Computed values

Q: What does GGA-PBEsol give for BaPtZnAl2 (I4mm)?
A: The electrical resistivity at 300 K is 35.6 μΩ·cm.

Task: estimate the GGA-PBEsol result for PtIn (P63/mmc).
Answer: electrical resistivity at 300 K 5.5 μΩ·cm

Q: What does GGA-PBEsol give for CoPtSi4 (P4/mmm) (at 3 GPa)?
A: The electrical resistivity at 300 K is 13.6 μΩ·cm.

Q: What does GGA-PBEsol give for NbRuN2 (Pmc21)?
A: The electrical resistivity at 300 K is 75.7 μΩ·cm.